Calculated properties

Q: What does DFT-HSE06 give for LaOBr3 in #4?
A: The theoretical band gap is 2.78 eV.

Task: estimate the r2SCAN with independent particles and G0W0's gap, where absorption reaches 1 per μm result for Al2SrSe4 in #97 (remark: by direct transitions alone, 0.21 eV above the indirect gap).
Answer: optical absorption edge taken at α = 1 μm⁻¹ 4.91 eV

Task: estimate the DFT-r2SCAN result for UPb3O6 in #62.
Answer: calculated density 9.00 g/cm^3, signed distance to the hull of all other phases (positive above) -17 meV atom⁻¹ and energy of cohesion 5.21 eV/atom

Task: estimate the r2SCAN, from the optical spectrum result for AlMgCa in #189.
Answer: Drude plasma energy ħω_p 4.28 eV